DFT results

[r2SCAN molecular dynamics] bare Pt(111) slab, one impact of a neutral 14.3 eV Xe atom, angle to normal: 45°, impact parameters: 0.97 Å and 1.34 Å (two top-layer Pt atoms), slab temperature: 0 K, time: at max. force on projectile (remark: one trajectory, not a mean): force acting on the projectile = 22.4 eV/Å, projectile–nearest Pt distance = 2.00 angstrom, projectile depth below the topmost host atom (negative if above) = -1.57 angstrom, kinetic energy carried by the projectile = 6.00 eV
[r2SCAN molecular dynamics] rearranged form of amorphous SiO2 with F, one impact of a neutral 5 eV F atom, incident along the normal, aimed at a point 0.1 Å from the highest Si atom, on a line that passes 0.89 Å from F 0.8 Å above the top and 0.10 Å from Si 0.4 Å below the top, slab at 0 K, at the moment of the greatest force on the projectile (remark: one trajectory, not a mean; a learned potential made the glass): force acting on the projectile = 9.3 eV/Å, projectile–nearest F distance = 1.53 angstrom, projectile depth below the topmost host atom (negative if above) = -1.95 angstrom, kinetic energy carried by the projectile = 2.68 eV